{"formula": "Y2CuAl", "sg": "Amm2", "xc": "r²SCAN", "ε_2 at 0.5 eV excluding the intraband (Drude) term": 53, "ε_2 at 0.75 eV excluding the intraband (Drude) term": 45, "ε_2 at 1 eV excluding the intraband (Drude) term": 35, "ε_2 at 1.25 eV excluding the intraband (Drude) term": 31, "ε_2 at 1.5 eV excluding the intraband (Drude) term": 19, "ε_2 at 2 eV excluding the intraband (Drude) term": 12}
{"formula": "InCaCs₂Sb₂", "sg": "Ibam", "xc": "r2SCAN+rVV10", "magnitude of the Ca quadrupole coupling constant [MHz]": 1.33, "highest-frequency Ca NQR line [MHz]": 0.257, "EFG tensor eigenvalue V_zz for In [×10²¹ V/m²]": -3.26, "EFG asymmetry parameter η at the In site": 0.37, "magnitude of the In quadrupole coupling constant [MHz]": 60.8, "highest-frequency In NQR line [MHz]": 10.0}
{"formula": "Ho6MnBi2", "sg": "P-62m", "xc": "r2SCAN+rVV10", "remark": "4f moments left out", "relative change in magnetic moment per unit volumetric strain, (dM/M)/(dV/V)": 0.71, "bulk modulus [GPa]": 58.9}
{"formula": "AlZn₂PdSr", "sg": "Imm2", "xc": "r²SCAN", "hyperbolic spectral bandwidth Δ(ħω) [eV]": 0.00, "average interband contribution to Im(ε) in the 800–2500 nm range": 44}
{"formula": "TlBaVF6", "sg": "P3m1", "xc": "r2SCAN+U shifted to the HSE06 gap", "absorption threshold for vertical transitions at α = 1 μm⁻¹ [eV]": 5.50, "calculated onset–gap separation (E_onset − E_gap) [eV]": 1.88, "absorption threshold for vertical transitions at α = 10 μm⁻¹ [eV]": 7.37, "direct optical absorption coefficient α at λ = 589 nm [per μm]": 0.00, "η_max of an ideal 0.5 μm thick solar cell (direct transitions only) [%]": 0.1}
{"formula": "Ni₄Ta₃", "sg": "I4/mmm", "xc": "r²SCAN", "ħω_p (intraband, unscreened) [eV]": 4.06, "lowest unscreened intraband plasma energy over electric-field directions [eV]": 2.64, "opaque-surface solar absorptance α_sol [%]": 45, "fraction of daylight transmitted by a 10-nm-thick film [%]": 14, "average interband contribution to Im(ε) in the 800–2500 nm range": 24}
{"formula": "Tl2CdSnSe4", "sg": "I-42m", "xc": "r2SCAN+rVV10", "normalized first moment of the occupied Sn 5s projected density of states about the VBM [eV]": -8.26, "electron occupation of the 5p subshell per tin atom": 2.1, "electron occupation of the 4p subshell per selenium atom": 4.6, "normalized first moment of the occupied Se 4p projected density of states about the VBM [eV]": -2.39}
{"formula": "La2NiAuC", "sg": "P4/mmm", "xc": "r²SCAN", "elastic constant C11 [GPa]": 159, "elastic constant C12 [GPa]": 55.9, "elastic constant C13 [GPa]": 54.1, "elastic constant C33 [GPa]": 228, "elastic constant C44 [GPa]": 24.9, "elastic constant C66 [GPa]": 22.3}
{"formula": "Ni₃TiP₄O₁₆", "sg": "Pm", "xc": "r2SCAN+U", "P–O nearest-neighbor distance [Å]": 1.50, "Ni–O nearest-neighbor distance [Å]": 1.89, "Ti–O nearest-neighbor distance [Å]": 1.89}
{"formula": "In₂Ba₃As₄", "sg": "Pnnm", "xc": "r2SCAN+rVV10", "average QTAIM atomic volume of Ba [Å³]": 28.9, "average QTAIM atomic volume of In [Å³]": 24.2, "average QTAIM atomic volume of As [Å³]": 38.6}
{"formula": "YMg2Au3", "sg": "P-3m1", "xc": "r²SCAN", "remark": "metallic, and in good metals electrons carry most of the heat", "Pugh ratio (K/G)": 2.96, "speed of longitudinal sound waves [km s⁻¹]": 3.47, "transverse sound velocity [km s⁻¹]": 1.67, "mean sound velocity v_m [km s⁻¹]": 1.88, "Debye temperature [K]": 207, "lower limit of lattice thermal conductivity [W/m-K]": 0.52}
{"formula": "Hf₄CaS₈", "sg": "R3̄m", "xc": "r²SCAN", "modulus of rigidity (G) [GPa]": 34.2, "modulus of elasticity [GPa]": 82.8, "Poisson's coefficient ν": 0.21, "density ρ [g/cm^3]": 5.58, "bulk modulus [GPa]": 41.6, "A^U": 1.7}
{"formula": "Y3Ir4Sn4", "sg": "Immm", "xc": "r²SCAN", "ΔE_f [eV/atom]": -0.6}
{"formula": "Sn₂HfBa₃O₉", "sg": "P3̄m1", "xc": "r²SCAN", "elastic constant C11 [GPa]": 300, "elastic constant C12 [GPa]": 94.2, "elastic constant C13 [GPa]": 95.2, "elastic constant C33 [GPa]": 299, "elastic constant C44 [GPa]": 104, "elastic constant C14 [GPa]": -1.5}
{"formula": "V₈Tl₂O₂₁", "sg": "C2/m", "xc": "r²SCAN", "electron effective mass m* [m_0]": 1.80}
{"formula": "In₂AgTi", "sg": "P4/mmm", "xc": "r²SCAN", "electron occupation of the 5p subshell per indium atom": 2.4, "barycentre of the filled part of the In 5p band referenced to the Fermi energy [eV]": -3.33}